Relaxed structures from a DFT study of As on Ge's site at the 90° Shockley partial in Ge (Fd-3m)

They can include metastable forms and reference structures, such as a clean host or a free molecule. Learned potentials proposed many of the starting structures, and made any amorphous part.

The defect in the dipole's cell (AsGe575, charge +1), relaxed in r2SCAN:
576
Lattice="19.6666 -19.7399 -0.006 21.9507 19.7399 -0.0039 0 0 16.0607" pbc="T T T"
Ge 24.109 -13.561 0.04
Ge 19.494 -12.737 0.039
Ge 26.374 -12.689 0.027
Ge 12.454 -10.282 0.036
Ge 19.468 -10.276 -0.006
Ge 14.792 -9.445 0
Ge 32.074 6.05 0.047
Ge 27.415 9.459 -0.003
Ge 29.755 10.293 0.033
Ge 15.835 12.699 0.031
Ge 22.71 12.747 0.039
Ge 18.102 13.569 0.042
Ge 25.022 13.569 0.05
Ge 21.938 -16.858 0.103
Ge 17.286 -16.022 0.095
Ge 17.184 -13.561 0.05
Ge 7.799 -6.943 0.057
Ge 10.13 -6.039 0.051
Ge 10.119 -3.516 0.073
Ge 33.169 -3.018 0.109
Ge 5.274 -2.869 0.117
Ge 36.931 2.876 0.11
Ge 9.04 3.028 0.116
Ge 32.087 3.527 0.067
Ge 4.54 3.726 0.102
Ge 34.406 6.954 0.052
Ge 18.001 16.022 0.1
Ge 24.918 16.03 0.096
Ge 20.271 16.865 0.105
Ge 39.623 -0.414 0.198
Ge 2.583 0.421 0.205
Ge 4.939 -0.409 0.271
Ge 37.269 0.417 0.265
Ge 32.723 -0.64 0.544
Ge 9.486 0.65 0.549
Ge 30.347 -0.656 1.486
Ge 11.862 0.667 1.49
Ge 16.449 -0.414 1.762
Ge 23.401 -0.4 1.821
Ge 18.808 0.416 1.823
Ge 25.762 0.427 1.758
Ge 29.774 -10.225 1.934
Ge 32.088 -7.09 1.928
Ge 25.233 -6.985 1.935
Ge 20.666 -6.155 1.937
Ge 27.533 -6.181 1.912
Ge 20.778 -3.694 1.896
Ge 27.59 -3.742 1.871
Ge 13.729 -3.627 1.898
Ge 29.903 -3.037 1.858
Ge 16.132 -2.864 1.891
Ge 23.111 -2.852 1.883
Ge 19.1 2.869 1.885
Ge 26.076 2.876 1.887
Ge 12.307 3.048 1.861
Ge 28.479 3.64 1.893
Ge 21.433 3.712 1.896
Ge 14.621 3.754 1.873
Ge 14.679 6.193 1.915
Ge 21.543 6.174 1.939
Ge 16.979 6.998 1.939
Ge 23.873 7 1.95
Ge 10.122 7.101 1.935
Ge 12.432 10.236 1.939
Ge 20.667 -13.566 2.047
Ge 15.991 -12.746 2.048
Ge 22.958 -12.732 2.039
Ge 15.97 -10.273 2.01
Ge 22.923 -10.277 1.987
Ge 11.29 -9.419 2.046
Ge 18.296 -9.448 1.995
Ge 25.212 -9.43 1.978
Ge 18.337 -6.984 1.95
Ge 11.302 -6.91 2.047
Ge 34.358 -6.246 2.039
Ge 13.661 -6.112 1.958
Ge 28.544 6.125 1.956
Ge 7.852 6.256 2.046
Ge 30.903 6.922 2.042
Ge 16.999 9.443 1.982
Ge 30.92 9.432 2.043
Ge 23.907 9.465 1.995
Ge 19.29 10.287 1.994
Ge 26.237 10.282 2.009
Ge 19.251 12.742 2.043
Ge 18.479 -16.85 2.11
Ge 20.77 -16.021 2.101
Ge 13.666 -13.588 2.068
Ge 6.586 -6.144 2.07
Ge 34.298 -3.814 2.104
Ge 6.505 -3.669 2.11
Ge 36.52 -2.886 2.112
Ge 8.824 -2.767 2.12
Ge 33.38 2.776 2.114
Ge 5.689 2.894 2.12
Ge 35.699 3.678 2.102
Ge 7.91 3.824 2.112
Ge 26.211 12.755 2.051
Ge 21.544 13.572 2.053
Ge 21.436 16.029 2.104
Ge 23.727 16.858 2.113
Ge 1.469 -0.417 2.207
Ge 40.738 0.426 2.198
Ge 36.158 -0.434 2.297
Ge 6.049 0.443 2.302
Ge 8.43 -0.325 2.486
Ge 33.778 0.335 2.481
Ge 12.928 -0.31 3.572
Ge 29.281 0.322 3.569
Ge 26.882 -0.412 3.74
Ge 15.327 0.427 3.743
Ge 19.928 -0.413 3.836
Ge 22.282 0.432 3.835
Ge 28.628 -9.442 3.945
Ge 21.811 -6.977 3.947
Ge 28.632 -7.024 3.925
Ge 30.947 -6.322 3.924
Ge 24.121 -6.14 3.937
Ge 30.95 -3.921 3.89
Ge 17.285 -3.695 3.907
Ge 24.222 -3.681 3.894
Ge 19.643 -2.868 3.898
Ge 26.541 -2.858 3.87
Ge 12.557 -2.759 3.896
Ge 29.648 2.772 3.893
Ge 15.671 2.872 3.873
Ge 22.566 2.886 3.899
Ge 17.989 3.698 3.896
Ge 24.926 3.71 3.901
Ge 11.259 3.932 3.894
Ge 18.092 6.157 3.941
Ge 11.264 6.333 3.929
Ge 13.579 7.035 3.928
Ge 13.579 9.454 3.948
Ge 24.111 -13.562 4.049
Ge 19.492 -12.743 4.043
Ge 26.375 -12.689 4.043
Ge 19.481 -10.285 3.998
Ge 26.337 -10.256 3.991
Ge 14.797 -9.443 4.012
Ge 21.781 -9.437 3.985
Ge 14.823 -6.96 3.973
Ge 17.176 -6.166 3.951
Ge 25.028 6.176 3.952
Ge 20.402 6.997 3.952
Ge 27.382 6.975 3.968
Ge 20.433 9.458 3.996
Ge 27.412 9.459 4.012
Ge 15.869 10.266 3.994
Ge 22.744 10.285 4.008
Ge 29.752 10.293 4.048
Ge 15.836 12.7 4.047
Ge 21.937 -16.853 4.118
Ge 17.286 -16.024 4.108
Ge 17.181 -13.563 4.059
Ge 12.455 -10.282 4.055
Ge 7.797 -6.943 4.072
Ge 10.129 -6.038 4.066
Ge 10.118 -3.516 4.088
Ge 33.169 -3.018 4.124
Ge 5.274 -2.868 4.132
Ge 36.93 2.876 4.124
Ge 9.041 3.028 4.13
Ge 32.088 3.527 4.082
Ge 4.541 3.725 4.117
Ge 32.073 6.05 4.062
Ge 34.405 6.954 4.065
Ge 22.71 12.747 4.054
Ge 18.103 13.57 4.057
Ge 25.022 13.568 4.064
Ge 18.001 16.023 4.115
Ge 24.918 16.03 4.111
Ge 20.271 16.865 4.121
Ge 39.624 -0.413 4.212
Ge 2.582 0.424 4.221
Ge 4.938 -0.408 4.286
Ge 37.269 0.417 4.28
Ge 32.723 -0.64 4.56
Ge 9.486 0.65 4.564
Ge 30.346 -0.656 5.501
Ge 11.862 0.668 5.505
Ge 16.447 -0.41 5.776
Ge 23.401 -0.399 5.836
Ge 18.808 0.418 5.837
Ge 25.762 0.426 5.773
Ge 29.777 -10.225 5.948
Ge 32.089 -7.089 5.943
Ge 25.23 -6.985 5.95
Ge 27.532 -6.182 5.928
Ge 20.671 -6.149 5.947
Ge 20.778 -3.687 5.911
Ge 27.589 -3.742 5.886
Ge 13.727 -3.624 5.913
Ge 29.902 -3.038 5.873
Ge 16.13 -2.859 5.904
Ge 23.112 -2.852 5.898
Ge 19.1 2.87 5.9
Ge 26.075 2.876 5.902
Ge 12.308 3.049 5.877
Ge 28.478 3.64 5.908
Ge 21.433 3.712 5.911
Ge 14.621 3.755 5.889
Ge 14.68 6.194 5.931
Ge 10.124 7.101 5.95
Ge 20.675 -13.557 6.048
Ge 15.954 -10.283 6.038
Ge 22.919 -10.287 5.989
Ge 18.28 -9.436 5.974
Ge 25.21 -9.429 5.999
Ge 18.341 -6.965 5.976
Ge 13.657 -6.109 5.973
Ge 28.543 6.125 5.971
Ge 21.542 6.174 5.954
Ge 16.98 6.999 5.954
Ge 23.872 7 5.965
Ge 17 9.444 5.997
Ge 23.906 9.465 6.01
Ge 12.434 10.236 5.953
Ge 19.291 10.287 6.009
Ge 26.236 10.282 6.025
Ge 18.479 -16.848 6.123
Ge 20.768 -16.02 6.121
Ge 13.66 -13.589 6.083
Ge 15.987 -12.752 6.058
Ge 22.968 -12.739 6.056
Ge 11.284 -9.419 6.059
Ge 11.299 -6.909 6.062
Ge 34.36 -6.245 6.054
Ge 6.585 -6.144 6.085
Ge 34.298 -3.814 6.119
Ge 6.505 -3.669 6.126
Ge 36.521 -2.884 6.128
Ge 8.824 -2.767 6.136
Ge 33.38 2.776 6.13
Ge 5.691 2.894 6.135
Ge 35.699 3.677 6.117
Ge 7.912 3.824 6.127
Ge 7.854 6.255 6.061
Ge 30.902 6.922 6.057
Ge 30.916 9.432 6.057
Ge 19.252 12.742 6.058
Ge 26.211 12.755 6.066
Ge 21.545 13.572 6.069
Ge 21.436 16.029 6.119
Ge 23.727 16.858 6.127
Ge 1.47 -0.418 6.221
Ge 40.739 0.427 6.213
Ge 36.16 -0.432 6.313
Ge 6.049 0.442 6.317
Ge 8.43 -0.324 6.502
Ge 33.779 0.334 6.497
Ge 12.928 -0.309 7.588
Ge 29.28 0.321 7.584
Ge 26.88 -0.414 7.756
Ge 15.327 0.427 7.759
Ge 28.632 -7.024 7.94
Ge 30.948 -6.322 7.939
Ge 30.95 -3.921 7.905
Ge 17.282 -3.686 7.919
Ge 24.218 -3.685 7.911
Ge 19.643 -2.866 7.915
Ge 26.539 -2.862 7.886
Ge 12.556 -2.758 7.912
Ge 19.928 -0.412 7.851
Ge 22.282 0.432 7.85
Ge 29.647 2.771 7.908
Ge 15.671 2.873 7.889
Ge 22.566 2.887 7.914
Ge 17.989 3.699 7.912
Ge 24.926 3.71 7.916
Ge 11.259 3.932 7.91
Ge 11.264 6.333 7.945
Ge 13.579 7.036 7.944
As 19.465 -10.276 8.024
Ge 26.342 -10.257 8.006
Ge 14.781 -9.439 8.031
Ge 21.818 -9.433 8.011
Ge 28.632 -9.442 7.958
Ge 14.817 -6.956 7.987
Ge 21.795 -6.965 7.968
Ge 17.168 -6.152 7.969
Ge 24.12 -6.148 7.955
Ge 18.092 6.158 7.956
Ge 25.028 6.176 7.967
Ge 20.402 6.997 7.967
Ge 27.382 6.975 7.983
Ge 13.58 9.454 7.963
Ge 20.433 9.458 8.012
Ge 27.412 9.459 8.028
Ge 15.87 10.266 8.01
Ge 22.744 10.285 8.024
Ge 21.939 -16.856 8.133
Ge 17.296 -16.021 8.126
Ge 17.16 -13.554 8.081
Ge 24.115 -13.565 8.07
Ge 19.494 -12.783 8.069
Ge 26.379 -12.69 8.058
Ge 12.445 -10.283 8.067
Ge 7.796 -6.943 8.088
Ge 10.128 -6.038 8.082
Ge 10.117 -3.515 8.103
Ge 33.169 -3.018 8.139
Ge 5.274 -2.869 8.147
Ge 36.933 2.883 8.14
Ge 9.041 3.028 8.146
Ge 32.087 3.526 8.097
Ge 4.543 3.723 8.133
Ge 32.071 6.049 8.077
Ge 34.403 6.954 8.082
Ge 29.751 10.293 8.064
Ge 15.837 12.7 8.062
Ge 22.71 12.747 8.07
Ge 18.103 13.569 8.072
Ge 25.022 13.568 8.08
Ge 18.002 16.023 8.13
Ge 24.918 16.029 8.126
Ge 20.271 16.865 8.136
Ge 39.625 -0.413 8.228
Ge 2.583 0.421 8.236
Ge 4.939 -0.409 8.301
Ge 37.272 0.421 8.295
Ge 32.722 -0.64 8.575
Ge 9.486 0.65 8.58
Ge 30.346 -0.656 9.517
Ge 11.862 0.668 9.521
Ge 16.448 -0.411 9.791
Ge 25.762 0.426 9.789
Ge 27.532 -6.182 9.943
Ge 20.778 -3.687 9.927
Ge 27.589 -3.742 9.902
Ge 13.727 -3.624 9.928
Ge 29.902 -3.038 9.888
Ge 16.13 -2.859 9.921
Ge 23.112 -2.852 9.916
Ge 23.401 -0.4 9.851
Ge 18.808 0.418 9.853
Ge 19.1 2.87 9.916
Ge 26.075 2.875 9.917
Ge 12.308 3.049 9.892
Ge 28.478 3.64 9.924
Ge 21.433 3.712 9.926
Ge 14.621 3.755 9.905
Ge 14.68 6.194 9.947
Ge 15.955 -10.283 10.033
Ge 22.918 -10.287 10.044
Ge 29.777 -10.225 9.963
Ge 25.209 -9.429 10.004
Ge 32.088 -7.089 9.959
Ge 18.342 -6.965 9.971
Ge 25.23 -6.984 9.969
Ge 13.657 -6.109 9.991
Ge 20.672 -6.15 9.979
Ge 28.543 6.125 9.986
Ge 21.542 6.174 9.97
Ge 16.98 6.999 9.97
Ge 23.873 7 9.98
Ge 10.123 7.101 9.965
Ge 17 9.444 10.013
Ge 23.906 9.465 10.026
Ge 12.434 10.236 9.969
Ge 19.291 10.287 10.025
Ge 26.236 10.282 10.04
Ge 18.479 -16.849 10.145
Ge 20.769 -16.022 10.129
Ge 13.66 -13.589 10.1
Ge 20.675 -13.559 10.103
Ge 15.987 -12.752 10.093
Ge 22.968 -12.74 10.072
Ge 11.284 -9.419 10.076
Ge 18.282 -9.435 10.062
Ge 11.299 -6.909 10.077
Ge 34.359 -6.245 10.069
Ge 6.585 -6.144 10.101
Ge 34.298 -3.814 10.134
Ge 6.505 -3.669 10.141
Ge 36.52 -2.884 10.142
Ge 33.38 2.776 10.144
Ge 35.7 3.677 10.134
Ge 7.912 3.824 10.142
Ge 7.854 6.255 10.078
Ge 30.902 6.922 10.073
Ge 30.916 9.432 10.073
Ge 19.252 12.742 10.073
Ge 26.211 12.755 10.081
Ge 21.545 13.572 10.084
Ge 21.436 16.029 10.134
Ge 23.727 16.857 10.143
Ge 8.824 -2.767 10.151
Ge 1.47 -0.418 10.237
Ge 40.739 0.426 10.229
Ge 5.691 2.893 10.152
Ge 36.16 -0.432 10.326
Ge 6.049 0.442 10.333
Ge 8.43 -0.325 10.517
Ge 33.779 0.335 10.511
Ge 12.928 -0.31 11.603
Ge 29.281 0.322 11.6
Ge 26.882 -0.412 11.771
Ge 15.327 0.426 11.774
Ge 30.95 -3.921 11.92
Ge 17.285 -3.697 11.931
Ge 24.222 -3.681 11.927
Ge 19.643 -2.869 11.932
Ge 26.541 -2.858 11.901
Ge 12.557 -2.759 11.928
Ge 19.928 -0.414 11.866
Ge 22.282 0.432 11.866
Ge 29.648 2.772 11.923
Ge 15.671 2.872 11.904
Ge 22.566 2.886 11.929
Ge 17.989 3.698 11.927
Ge 24.926 3.71 11.931
Ge 11.259 3.932 11.925
Ge 26.337 -10.256 12.021
Ge 14.797 -9.443 12.048
Ge 21.78 -9.437 12.037
Ge 28.628 -9.442 11.971
Ge 14.822 -6.961 12
Ge 21.811 -6.977 11.989
Ge 28.631 -7.024 11.955
Ge 30.947 -6.322 11.954
Ge 17.176 -6.168 11.987
Ge 24.122 -6.14 11.972
Ge 18.092 6.157 11.972
Ge 25.028 6.176 11.982
Ge 11.264 6.333 11.961
Ge 13.579 7.035 11.959
Ge 20.402 6.997 11.983
Ge 27.382 6.975 11.998
Ge 13.579 9.454 11.978
Ge 20.433 9.457 12.027
Ge 27.412 9.459 12.043
Ge 15.869 10.266 12.025
Ge 22.744 10.285 12.039
Ge 21.938 -16.854 12.15
Ge 17.286 -16.025 12.143
Ge 17.181 -13.565 12.103
Ge 24.111 -13.563 12.092
Ge 19.492 -12.744 12.094
Ge 26.375 -12.689 12.073
Ge 12.455 -10.282 12.079
Ge 19.481 -10.285 12.05
Ge 7.797 -6.943 12.103
Ge 10.128 -6.038 12.098
Ge 10.118 -3.516 12.119
Ge 32.088 3.527 12.113
Ge 4.542 3.725 12.148
Ge 32.073 6.05 12.092
Ge 34.405 6.954 12.099
Ge 29.752 10.293 12.079
Ge 15.836 12.7 12.077
Ge 22.71 12.747 12.085
Ge 18.103 13.57 12.087
Ge 25.022 13.568 12.095
Ge 18.001 16.023 12.145
Ge 24.918 16.029 12.142
Ge 33.169 -3.018 12.154
Ge 5.274 -2.869 12.163
Ge 39.624 -0.413 12.243
Ge 2.583 0.422 12.25
Ge 36.93 2.876 12.157
Ge 9.041 3.028 12.162
Ge 20.271 16.865 12.151
Ge 4.939 -0.409 12.316
Ge 37.269 0.417 12.311
Ge 32.723 -0.64 12.59
Ge 9.486 0.65 12.595
Ge 30.347 -0.656 13.532
Ge 11.862 0.667 13.536
Ge 16.448 -0.415 13.805
Ge 25.762 0.427 13.804
Ge 20.778 -3.694 13.943
Ge 27.59 -3.741 13.917
Ge 13.729 -3.627 13.943
Ge 29.903 -3.037 13.903
Ge 16.133 -2.865 13.935
Ge 23.111 -2.852 13.931
Ge 23.401 -0.4 13.866
Ge 18.808 0.416 13.868
Ge 19.1 2.868 13.931
Ge 26.076 2.876 13.932
Ge 12.307 3.048 13.908
Ge 28.479 3.64 13.939
Ge 21.433 3.711 13.941
Ge 14.62 3.754 13.92
Ge 22.924 -10.277 14.045
Ge 29.774 -10.225 13.977
Ge 18.296 -9.449 14.043
Ge 25.212 -9.43 14.026
Ge 32.087 -7.09 13.973
Ge 18.338 -6.985 13.999
Ge 25.233 -6.985 13.984
Ge 20.666 -6.155 13.989
Ge 27.532 -6.181 13.958
Ge 13.661 -6.112 14.006
Ge 28.544 6.125 14.001
Ge 14.679 6.193 13.962
Ge 21.543 6.174 13.985
Ge 16.979 6.998 13.985
Ge 23.873 7 13.995
Ge 10.122 7.101 13.979
Ge 16.999 9.444 14.028
Ge 23.907 9.465 14.041
Ge 12.431 10.236 13.983
Ge 19.29 10.287 14.04
Ge 20.77 -16.021 14.148
Ge 13.666 -13.587 14.115
Ge 20.667 -13.565 14.104
Ge 15.991 -12.745 14.101
Ge 22.958 -12.732 14.089
Ge 15.97 -10.273 14.059
Ge 11.29 -9.42 14.09
Ge 11.302 -6.91 14.091
Ge 34.358 -6.246 14.084
Ge 6.586 -6.144 14.116
Ge 34.298 -3.815 14.149
Ge 35.699 3.678 14.149
Ge 7.852 6.255 14.092
Ge 30.903 6.922 14.087
Ge 30.92 9.432 14.086
Ge 26.237 10.282 14.056
Ge 19.251 12.742 14.088
Ge 26.211 12.755 14.097
Ge 21.544 13.572 14.099
Ge 21.436 16.029 14.15
Ge 18.48 -16.851 14.159
Ge 6.505 -3.669 14.156
Ge 36.52 -2.886 14.158
Ge 8.825 -2.768 14.166
Ge 40.738 0.426 14.244
Ge 33.38 2.777 14.16
Ge 5.689 2.894 14.167
Ge 7.91 3.824 14.157
Ge 23.727 16.858 14.158
Ge 1.469 -0.418 14.252
Ge 36.158 -0.434 14.343
Ge 6.049 0.442 14.348
Ge 8.43 -0.325 14.532
Ge 33.779 0.335 14.527
Ge 12.928 -0.311 15.618
Ge 29.281 0.322 15.615
Ge 26.882 -0.412 15.786
Ge 15.328 0.423 15.789
Ge 30.951 -3.921 15.936
Ge 17.284 -3.695 15.95
Ge 24.222 -3.682 15.941
Ge 19.643 -2.869 15.946
Ge 26.541 -2.858 15.916
Ge 12.559 -2.76 15.943
Ge 19.929 -0.415 15.882
Ge 22.282 0.432 15.881
Ge 29.648 2.772 15.938
Ge 15.671 2.869 15.919
Ge 22.566 2.886 15.945
Ge 17.989 3.697 15.942
Ge 24.927 3.711 15.947
Ge 11.258 3.932 15.94
Ge 26.342 -10.255 16.037
Ge 21.776 -9.442 16.041
Ge 28.631 -9.442 15.988
Ge 14.824 -6.962 16.017
Ge 21.81 -6.982 15.998
Ge 28.632 -7.024 15.97
Ge 30.948 -6.322 15.97
Ge 17.177 -6.162 15.999
Ge 24.119 -6.141 15.985
Ge 18.092 6.157 15.987
Ge 25.029 6.177 15.998
Ge 11.262 6.334 15.976
Ge 13.577 7.035 15.974
Ge 20.402 6.997 15.997
Ge 27.383 6.975 16.013
Ge 13.577 9.454 15.993
Ge 20.433 9.457 16.042
Ge 15.867 10.266 16.04
Ge 22.744 10.285 16.054
